DFT results

With r²SCAN, we obtain for an O atom (bonded to 1 In, 2 Ga and 1 Zn; 3.67 Å from the defect) at interstitial H (charge -1; as H on metal; nearest metals Zn at 1.7 Å, In at 1.8 Å, Ga at 3.0 Å, Zn at 3.0 Å and Ga at 3.5 Å) in a-InGaZnO4 model prepared by cooling at 270 K/ps (remark: not checked against measurements; a learned potential made the glass; usually not the lowest form at this charge; without the cell's charged background, about 0.2 eV higher per unit of positive charge; with the core hole its sign may differ) an initial-state O 1s binding-energy shift (relative to its element's mean in the defect-free film) of -0.46 eV and an initial-state O 1s binding-energy shift (relative to the same atom without the defect) of -0.11 eV.